formula & space group & method & remark & result & experimental value \\
\hline
AgScSe2 & R-3m, no. 166 & r²SCAN & - & density 5.86 g/cm³; energy above competing phases 36 meV/atom; cohesive energy 4.23 eV/atom & AgScSe2 (orthorhombic, AgErSe2 type, P212121): density 5.33 g/cm³ (X-ray density) \\
TiFeCo3Al3 & R3m, no. 160 & PBE & - & formation energy -0.57 eV/atom & - \\
LiYbAlF6 & P-31c & HSE06 & - & calculated band gap 2.95 eV & - \\
MgMn3CoNi3 & R-3m & r²SCAN & - & density 7.11 g/cm³; cohesive energy 3.98 eV/atom; states at Fermi level 0.18 per eV per atom & - \\
NiFeS & Cmcm, no. 63 & r2SCAN+rVV10 & - & formation energy -0.27 eV/atom & - \\
BeMn(OH)4 & P21, no. 4 & PBE & - & formation energy -1.41 eV/atom & - \\
Zr2AgIn & I4/mmm, no. 139 & r²SCAN & the magnetic order is undecided & magnetic moment 0.00 μB/atom & - \\
RbTlHg2Br6 & P21/m & r2SCAN+rVV10 & - & magnetic moment 0.00 μB/atom & - \\
Cs3EuAlTe4 & C2, no. 5 & PBE & - & density 3.87 g/cm³; cohesive energy 2.94 eV/atom & - \\
C6H2O4Cl2 & P21/c & r2SCAN+D4 & - & formation energy -0.51 eV/atom & - \\
BaHfV2O8 & C2/m, no. 12 & DD-r2SCANH with spin-orbit coupling & - & excess of the least direct gap over the band gap by DD-r2SCANH 0.08 eV & - \\
SrY2Se4 & P2/m, no. 10 & HSEsol & - & volume 29.4 Å³/atom & - \\